* gas-phase dissociative electron attachment e⁻ + Ti(OMe)3(SMe) → Ti(OMe)2(SMe)⁻ + OCH3: PBE0-D3(BJ)//ωB97X-D3(BJ) (remark: not checked against measurements) thermochemical reaction threshold ΔE(0 K) 3.39 eV
* gas-phase dissociative electron attachment e⁻ + AlMe2(NH3) → AlMe(NH3) + CH3⁻: ωB97M-V//ωB97X-D3(BJ) (remark: not checked against measurements) thermochemical reaction threshold ΔE(0 K) 2.12 eV